Calculated properties

## amorphous Nb0.8Ge0.2O2.4 on 4H-SiC
dielectric-dependent PBE0 results
remark: a learned potential made the glass
calculated forbidden gap width of the dielectric: 5.626 eV

## a-Mg$_2$Y$_2$O$_5$/monolayer WSe$_2$
dielectric-dependent PBE0 results
remark: a learned potential made the glass; this method failed its lab check
calculated forbidden gap width of the dielectric: 5.669 eV

## a-Si$_{0.8}$Sn$_{0.2}$O$_{1.22}$N$_{0.52}$/GaN
dielectric-dependent PBE0 results
remark: a learned potential made the glass
calculated forbidden gap width of the dielectric: 5.014 eV

## a-AlN/Ga$_2$AsP
dielectric-dependent PBE0 results
remark: a learned potential made the glass; this method failed its lab check
calculated forbidden gap width of the dielectric: 3.638 eV